First-principles data

1. NiV2O6 (Amm2), (0 1 0)-oriented surface, 5.3 Å film: PBEsol+U electron affinity 5.5 eV
2. Al6PAs4Sb (Pm), neutral As vacancy (site 2 of 4), 24-atom cell: DFT-r2SCAN mean outward shift of the defect site's first shell of neighbours -0.164 Å, largest shift of a host atom 0.633 Å